hybrid DFT (HSE06) gives Se incorporated on the O sublattice (Se_O) in tetragonal hafnium oxide (remark: this charge state isn't settled) a distance from the Se atom to its nearest neighbour, O (charge +6) of 1.71 Å, a displacement of the Se atom from the lattice site (charge +6) of 1.59 Å, a distance from the Se atom to its nearest neighbour, O (charge +2) of 1.84 Å, a displacement of the Se atom from the lattice site (charge +2) of 0.46 Å, a distance from the Se atom to its nearest neighbour, Hf (charge 0) of 2.47 Å and a displacement of the Se atom from the lattice site (charge 0) of 0.38 Å.